Simulation summary

formula; symmetry; system; theory; remark; result; experiment
chalcopyrite zinc tin nitride; I-42d, No. 122; -; r²SCAN; -; "unit-cell edge length a 4.751 angstrom; c-axis lattice parameter 9.584 angstrom; volumetric mass density 6.512 g/cm3; avg. NN distance r_NN 2.059 angstrom; d_min(Zn–first shell) 2.055 angstrom; longest Zn bond length in the first coordination shell 2.055 angstrom"; -
Al2B3As3Sb2; Imm2, No. 44; at 16 GPa; r²SCAN; doubtful: the k-mesh, or the interpolation on it, may be too coarse; "unit-cell edge length a 3.410 angstrom; cell length b 3.605 angstrom; c-axis lattice parameter 27.02 angstrom; volumetric mass density 5.546 g/cm3; avg. NN distance r_NN 2.127 angstrom; longest Al bond length in the first coordination shell 2.513 angstrom"; -
Rh2Co3; I4/mmm, No. 139; -; PBEsol; -; "unit-cell edge length a 2.597 angstrom; c-axis lattice parameter 17.45 angstrom; volumetric mass density 10.80 g/cm3; avg. NN distance r_NN 2.487 angstrom; Rh–neighbour distance averaged over the 12 closest atoms 2.612 angstrom"; -
ScAgMo2O8; I-4m2, No. 119; at 7.5 GPa; r²SCAN; -; "unit-cell edge length a 7.045 angstrom; c-axis lattice parameter 6.204 angstrom; volumetric mass density 5.099 g/cm3; avg. NN distance r_NN 1.831 angstrom; mean bond length between the Mo site and its 4 nearest neighbours 1.761 angstrom"; -
β-InSe; P63/mmc; -1% uniaxial strain along [1-100]; HSE06+D3; -; "unit-cell edge length a 4.000 angstrom; c-axis lattice parameter 17.26 angstrom; volumetric mass density 5.350 g/cm3; avg. NN distance r_NN 2.632 angstrom; d_min(In–first shell) 2.632 angstrom; longest In bond length in the first coordination shell 2.788 angstrom"; "unstrained InSe (hexagonal, P63/mmc): density 5.55 g/cm³; unstrained InSe (β, P63/mmc): a = 4, c = 16.62 Å (exfoliated flakes, X-ray diffraction)"
WN2 (tungsten dinitride); P6_422, No. 181; -; r²SCAN; -; "unit-cell edge length a 5.808 angstrom; c-axis lattice parameter 6.393 angstrom; volumetric mass density 5.652 g/cm3; avg. NN distance r_NN 1.843 angstrom; W–neighbour distance averaged over the 4 closest atoms 1.843 angstrom"; WN2 (hexagonal): density 7700 kg/m³
MgCd2S3; Immm, No. 71; -; r²SCAN; -; "unit-cell edge length a 3.802 angstrom; cell length b 5.381 angstrom; c-axis lattice parameter 11.43 angstrom; volumetric mass density 4.904 g/cm3; avg. NN distance r_NN 2.664 angstrom"; -
Hf4PtPd; P4/mmm, No. 123; +1.2% uniaxial strain along [001]; r²SCAN; -; "unit-cell edge length a 3.275 angstrom; c-axis lattice parameter 10.82 angstrom; volumetric mass density 14.53 g/cm3; avg. NN distance r_NN 2.875 angstrom; d_min(Pd–first shell) 2.884 angstrom; longest Pd bond length in the first coordination shell 2.884 angstrom"; -
Ga4NP2As; I-42m, No. 121; -; HSE06; -; "unit-cell edge length a 5.290 angstrom; c-axis lattice parameter 10.40 angstrom; volumetric mass density 4.904 g/cm3; avg. NN distance r_NN 2.144 angstrom; d_min(N–first shell) 1.998 angstrom; longest N bond length in the first coordination shell 1.998 angstrom"; -
AuIn2; P4/nmm; -; r²SCAN; -; "unit-cell edge length a 3.537 angstrom; c-axis lattice parameter 11.06 angstrom; volumetric mass density 10.24 g/cm3; avg. NN distance r_NN 3.039 angstrom"; AuIn2 (Fm-3m): density 10.3 g/cm³
La3FeBi; R3m, No. 160; -; r²SCAN; -; "unit-cell edge length a 7.428 angstrom; c-axis lattice parameter 9.211 angstrom; volumetric mass density 7.714 g/cm3; avg. NN distance r_NN 2.718 angstrom; d_min(Bi–first shell) 3.714 angstrom; longest Bi bond length in the first coordination shell 3.772 angstrom"; -
LaMn2Ga2C; P4/mmm, No. 123; -; r²SCAN; -; "unit-cell edge length a 4.111 angstrom; c-axis lattice parameter 5.715 angstrom; volumetric mass density 6.880 g/cm3; avg. NN distance r_NN 2.363 angstrom; Ga–neighbour distance averaged over the 4 closest atoms 2.578 angstrom"; -
Mn2N; P63/mmc; +3.6% biaxial strain in the (0001) plane; r²SCAN; -; "unit-cell edge length a 2.700 angstrom; c-axis lattice parameter 8.598 angstrom; volumetric mass density 7.580 g/cm3; avg. NN distance r_NN 1.973 angstrom; d_min(N–first shell) 1.973 angstrom; longest N bond length in the first coordination shell 1.973 angstrom"; "unstrained Mn2N (phase not stated): density 6.572 g/cm³ (X-ray density); unstrained Mn2N (ζ, hP3, P63/mmc): a = 2.83 Å"
Ti3Rh; Cmcm, No. 63; -; r²SCAN; -; "unit-cell edge length a 6.389 angstrom; cell length b 8.899 angstrom; c-axis lattice parameter 4.395 angstrom; volumetric mass density 6.553 g/cm3; avg. NN distance r_NN 2.634 angstrom"; -
PtCu5; P2/m; -; r²SCAN; -; "unit-cell edge length a 3.696 angstrom; cell length b 3.659 angstrom; c-axis lattice parameter 5.702 angstrom; volumetric mass density 11.67 g/cm3; avg. NN distance r_NN 2.537 angstrom; Pt–neighbour distance averaged over the 12 closest atoms 2.601 angstrom"; -
LiSrZnF6; P312, No. 149; +1.5% biaxial strain in the (0001) plane; r²SCAN; -; "unit-cell edge length a 5.210 angstrom; c-axis lattice parameter 5.153 angstrom; volumetric mass density 3.755 g/cm3; avg. NN distance r_NN 2.005 angstrom; d_min(Li–first shell) 2.013 angstrom; longest Li bond length in the first coordination shell 2.013 angstrom"; -